Calculated properties

Formula, Case, Method, Quadrupole coupling eQVzz/h of ⁶⁹Ga [MHz], Field-gradient asymmetry η, Net spin on the atom (in its Voronoi cell) [electrons], Net s spin on the atom (in its PAW sphere) [electrons], Net p spin on the atom (in its PAW sphere) [electrons]
α-GaN, "Ge-Mn pair (Ge_{Ga}–Mn_{Ga}), charge +1, spin 2, about C1 symmetry, nucleus: Ga with 4 N at 1.93 to 1.97 Å, 3.18 Å from the atom with the most spin", HSE06, 7.73, 0.76, 0.009, 0.004, 0.007